Task: estimate the DFT-PBEsol result for HfMo2N3 in C2/m (remark: without LO-TO splitting).
Answer: top optical phonon 605 cm⁻¹

Q: What does DFT-PBEsol give for TiSiC<sub>2</sub> in P6<sub>3</sub>mc, no. 186 ((0001)-plane biaxial strain: +1.5%)?
A: The calculated smallest direct gap is 1.032 eV.

Q: What does rSCAN give for Al<sub>2</sub>YLaO<sub>6</sub> in I-42m, no. 121 (remark: doubtful)?
A: The hole mass (harmonic mean over directions) is 1.138 m_e.

Q: What does DFT-PBEsol give for an ultrathin sheet of Hg<sub>3</sub>AsSe<sub>4</sub>I (biaxial in-plane strain ε = +1%) (remark: doubtful)?
A: The ionization potential is 5.75 eV.

Q: What does r2SCANh give for ScGaB2N4 in P-42m (+1.6% uniaxial strain along [110])?
A: The calculated band gap is 3.39 eV.

Task: estimate the DFT-r2SCAN result for an ultrathin sheet of Ga<sub>3</sub>Tl<sub>3</sub>Se<sub>2</sub>STe<sub>3</sub>.
Answer: calculated band gap 0.00 eV

Task: estimate the B3LYP result for titanium orthosilicate in P2, no. 3 (shear strain of +1.5% between the [100] and [001] directions).
Answer: calculated smallest direct gap 6.027 eV

Task: estimate the DFT (LDA) result for LaAgNCl in R3m, no. 160 (ε<sub>biax</sub> = +3% in the (0001) plane, all other strains zero).
Answer: calculated smallest direct gap 2.171 eV